crystal; space group; system; experiment; functional; remark; result
CdI2-type FeBr2; -; Ag incorporated on the Fe sublattice, 25% Ag; -; rev-vdW-DF2; -; "lattice constant a 3.777 Å; lattice constant c 6.137 Å; mean distance from the doped site to its 6 nearest neighbours 2.758 Å; change in volume per atom 4.361 %"
TiSnS2Se2; P2/m; -; -; PBE+D3(BJ); -; formation energy -0.78 eV/atom
CsCl-type MgAu(110); -; 4.7 Å film; -; PBEsol; doubtful: it includes the strain energy of another functional's geometry; surface energy 0.97 J/m2
Ir2B3; C2/m; (100) surface, 15.7 Å film; -; PBE; -; surface energy 1.26 J/m2
NbW2(010); #69; 9.1 Å film; -; PBE; -; density of states within about 0.2 eV of the Fermi level 0.755 states/eV per atom
Nb2W2CN3; Pm; neutral N vacancy (site 1 of 3), 24-atom cell; -; r2SCAN; -; density of states within about 0.4 eV of the Fermi level 0.287 states/eV per atom
In2PAs(11-20); #160; 6.4 Å film; -; r2SCAN; -; computed band gap 0.86 eV
MgSiO3(100); #12; 18.8 Å film; -; PBE+D4; -; electron affinity 3.31 eV
TaWS2Te2; #8; free-standing 2D crystal, 2 layers; -; r²SCAN+D3(BJ); doubtful; work function 5.65 eV
Cu2O; Pn-3m; (111) surface, 9.8 Å film; -; PBEsol; -; "mean distance to the nearest neighbour 1.840 Å; distance between the film's outermost nuclei 8.725 Å; shortest distance between two atoms 1.818 Å"
CaN2(100); #139; 8.9 Å film; -; r²SCAN+D4; -; work function 2.48 eV
CsRbNi2Cl6; P-6m2; neutral Cl vacancy (site 2 of 2), 30-atom cell; -; PBEsol; -; "net spin moment of the cell 11 μB; largest spin moment on one atom 1.430 μB"
orthorhombic NiGe; -; -; -; WC; -; density of states within about 0.4 eV of the Fermi level 0.311 states/eV per atom
RuIrO4; #65; neutral Ir vacancy defect, under -1.5% of biaxial strain in the (100) plane ({110} on the underlying tetragonal axes), 24-atom cell, from the pure elements; -; PBEsol; -; formation energy 2.71 eV
trigonal Ti2C(11-20); #166; 7.6 Å film; -; PBE; -; work function 3.09 eV
orthorhombic BaCl2; Pnma; (001) surface, 18.7 Å film; -; PBE0@PBE; -; computed band gap 7.12 eV
AuAlSe2; #31; free-standing 2D crystal, 2 layers; -; HSE06@PBE; -; computed band gap 1.21 eV
ZrTiO4(001); #4; 10.3 Å film; -; MACE-MPA-0 (machine-learned potential); -; surface energy 2.09 J/m2
orthorhombic SiS2; #72; -; -; HSE06@PBE; -; "computed widest gap near the Fermi level 3.737 eV; computed gap between filled and empty levels 3.737 eV"
PbSbS2Br; C2/m; Cl substituting for S (4-fold site), 1 in 12; -; PBEsol; -; substitution energy -0.17 eV
BeZnO2(110); #122; 7.6 Å film; -; HSE06@PBE; -; computed smallest direct gap 4.573 eV
ZnAuGe2; Pmn21; -; -; LDA; -; density of states within about 0.2 eV of the Fermi level 0.405 states/eV per atom
BaFe2S4; #87; -; -; r²SCAN+rVV10; -; density of states within about 0.2 eV of the Fermi level 0.605 states/eV per atom
Ga3AlN2As2; #35; -; -; r2SCAN; -; computed band gap 0.00 eV
zincblende SnGe(110); -; 6.5 Å film, hydrogen-capped; -; PBEsol; -; computed smallest direct gap 1.202 eV
Ga3PAsSb; #44; -; -; PBEsol; -; bulk modulus 66 GPa
ZrSiTe; #129; -; a = 3.69, c = 9.56 Å (PbFCl type, X-ray diffraction), density 6.309 g/cm³ (tetragonal, X-ray density from lattice parameters); PBEsol; -; "lattice constant a 3.720 Å; lattice constant c 8.925 Å; density 6.639 g/cm³; mean distance to the nearest neighbour 2.778 Å; shortest distance between two atoms 2.630 Å"
SrSnP(100); #129; 10.8 Å film; -; RPBE+D3; doubtful: it includes the strain energy of another functional's geometry; surface energy 0.80 J/m2
Hf2TiC3; #164; Nb incorporated on the Ti sublattice, 1 in 4; -; PBE; -; "lattice constant a 3.230 Å; lattice constant c 7.893 Å; mean distance from the doped site to its 6 nearest neighbours 2.244 Å; change in volume per atom 0.624 %"
Ga2Al2P3As; Cm; (010) surface, 9.8 Å film; -; PET-OMat-S (machine-learned potential); -; surface energy 0.77 J/m2
HfZr2CN2; #156; Pb incorporated on the Zr sublattice (next to 6 N), 1 in 8; -; PET-OMat-S (machine-learned potential); -; substitution energy 6.45 eV
Sr2HfRuO6(100); #87; 5.7 Å film; -; PBE; -; electron affinity 3.85 eV